the Ir (110)/SiC (110) [F-43m] interface was studied in r2SCAN+rVV10 (remark: this method failed a lab check: work of separation), where its work of separation equals 4.25 J/m².
cubic GeTe (111) covered by Al5C3N (0001), lattice match 2 was studied in r2SCAN+rVV10 with HSE06 band edges, where its valence offset (film less substrate) equals -0.434 eV and its conduction offset (film less substrate) equals 1.59 eV.